Calculated properties

GdBiO3 (P31m) / DFT-r2SCAN (remark: the magnetic order is undecided) / largest atomic magnetic moment 6.89 Bohr magnetons / saturation magnetization 0.36 T / ferromagnetic stabilization energy relative to the lowest competing magnetic order -2 meV per magnetic atom
Cu3BaPSe5 (P1) / DFT-r2SCAN / mean atomic volume 24.3 Å^3/atom